First-principles data

- HfZrTa₄Mo₂C₆ [Pm], +1.5% biaxial strain parallel to (010): DFT-HSE06 calculated Eg 0.00 eV
- PbPd₆Bi intermetallic [P4/mmm]: rMS-RPBEl volume 16.9 A^3/atom
- Pd₁₄Ni₆Sb₇ (palladium nickel antimonide) [R-3]: DFT-PBE highest spin magnetic moment among all atomic sites 0.000 μ_B
- Sc₂CoGaGe (scandium cobalt gallium germanide) [C2/m], -4.5% axial strain in the [100] direction: DFT-r2SCAN maximum first-shell bond length around cobalt 2.522 Å, average strain perpendicular to the loading direction 1.380 %
- HfTiIn₄Al₆ intermetallic [I-42m]: DFT-HSE06 N(E) within ~0.4 eV of EF 0.398 states/eV per atom
- C16H10HgN4S4 [C2], at 3 GPa: HSE06+D3 calculated minimum direct band gap 3.273 eV
- IrRu₅ intermetallic [Cmmm], -2% biaxial strain parallel to (001): DFT-PBEsol volume 13.2 A^3/atom
- GaAl₂Sb₃ (gallium aluminum antimonide) [P3m1]: DFT-HSE06 volume 29.2 A^3/atom
- Ge5Si4C [Imm2], +3% biaxial strain in the (001) plane: DFT-r2SCAN maximum first-shell bond length around germanium 2.426 Å, strain along the (001) plane normal -2.195 %
- Al₄AsSb₃ [I-42m]: DFT-PBEsol elastic stiffness c33 86.44 GPa, elastic stiffness c44 39.92 GPa, Poisson's ratio (Voigt–Reuss–Hill average) 0.273, theoretical Vickers hardness (Hv, empirical model) 4.702 GPa, polycrystalline longitudinal sound velocity 4.902 km s⁻¹, polycrystalline shear wave velocity 2.741 km s⁻¹
- ZnSnSe (zinc tin selenide) [P3m1]: DFT-PBEsol E_f -0.21 eV/atom
- spinel cadmium gallate [Fd-3m], 4 GPa: DFT-r2SCAN elastic stiffness c44 91.37 GPa, Poisson's ratio (Voigt–Reuss–Hill average) 0.369, polycrystalline longitudinal sound velocity 6.467 km s⁻¹, polycrystalline shear wave velocity 2.943 km s⁻¹, Debye temperature (elastic) 440.4 K
- NaCd₂AlTe₄ (sodium cadmium aluminum telluride) [I-42m]: AM05 calculated Eg 1.27 eV
- AlB2-type hafnium diboride [P6/mmm], +3% axial strain in the [1-100] direction: DFT-PBEsol calculated Eg 0.00 eV [lab value: unstrained HfB2 (P6/mmm): band gap = 0 eV (a metal, no gap)]
- Ti₅Si (titanium silicide) [Cmmm], 5 GPa: PET-MAD-S 1.6 (machine-learned potential) volume 15.3 A^3/atom
- SrGeCl₆ [R-3m]: DFT-r2SCAN E_f -1.56 eV/atom
- NbPt₅Zn₂ intermetallic [I4/mmm], -2% biaxial strain parallel to (001): MACE-MPA-0 (machine-learned potential) volume 15.1 A^3/atom
- Fe₄Co₃PtB₄ (iron cobalt platinum boride) [Amm2]: PET-OMat-S (machine-learned potential) lowest zone-center optical phonon frequency (negative if imaginary) 103.3 cm^-1
- Zn3S2Se [P-4m2]: DFT-HSE06 calculated minimum direct band gap 2.851 eV, hole effective mass mh* harmonically averaged over directions 0.445 m₀
- NiCuF₆ (nickel copper fluoride) [R-3]: MACE-MPA-0 (machine-learned potential) elastic stiffness c44 46.65 GPa, Poisson's ratio (Voigt–Reuss–Hill average) 0.097, polycrystalline longitudinal sound velocity 4.631 km s⁻¹, polycrystalline shear wave velocity 3.094 km s⁻¹, Debye temperature (elastic) 435.6 K
- HfScIr2 [Fm-3m]: WC N(E) within ~0.4 eV of EF 0.705 states/eV per atom
- GeIBr₂ [C2/m]: r2SCAN+D3(BJ) hole effective mass mh* harmonically averaged over directions 2.169 m₀
- CaTiPb₂O₆ (calcium titanium lead oxide) [F-43m], in the CaZrPb₂O₆ lattice: DFT-HSE06 threshold energy for strong absorption (10 per micrometer) 3.834 eV, power reflection coefficient at 589 nm 16.45 %, refractive index at 589 nm 2.364, Im(ñ) at 589 nm 0.000, refractive index at 193 nm 2.028, Im(ñ) at 193 nm 1.463
- PbCd₂ZnSe₄ (lead cadmium zinc selenide) [Cm]: DFT (LDA) (remark: doubtful: it includes the strain energy of another functional's geometry) E_f -0.42 eV/atom
- Fe3CoPt2 [C2/m]: EAM (force field) lowest zone-center optical phonon frequency (negative if imaginary) 82.49 cm^-1
- Cu2GaAlO4 [P-3m1], +0.8% biaxial strain in the (0001) plane: DFT-r2SCAN ΔE vs. the undeformed cell 1.188 meV per atom, mean biaxial stress (tension positive) 2.585 GPa
- ZrAgSn intermetallic [P-62m]: DFT-HSE06 volume 20.7 A^3/atom
- BaAuZn₂Ga intermetallic [I4mm]: DFT-r2SCAN elastic stiffness c33 80.22 GPa, elastic stiffness c44 25.82 GPa, Poisson's ratio (Voigt–Reuss–Hill average) 0.371, polycrystalline longitudinal sound velocity 3.213 km s⁻¹, polycrystalline shear wave velocity 1.454 km s⁻¹, Debye temperature (elastic) 173.6 K
- MoMnRuZn intermetallic [F-43m]: DFT-PBEsol N(E) within ~0.2 eV of EF 0.789 states/eV per atom, ⟨vF⟩ 2.345 10⁵ m/s, spin polarisation near the Fermi level -76.66 %, highest spin magnetic moment among all atomic sites 1.046 μ_B
- TiRhCu₂ intermetallic [I4/mmm], -3% axial strain in the [100] direction: DFT-PBEsol volume 12.7 A^3/atom
- BaIrRhO6 [P312]: MACE-MPA-0 (machine-learned potential) elastic stiffness c44 23.98 GPa, Poisson's ratio (Voigt–Reuss–Hill average) 0.349, polycrystalline longitudinal sound velocity 4.376 km s⁻¹, polycrystalline shear wave velocity 2.108 km s⁻¹, Debye temperature (elastic) 281.5 K
- hcp cadmium [P6₃/mmc], 4.5 GPa: DFT-r2SCAN N(E) within ~0.2 eV of EF 0.230 states/eV per atom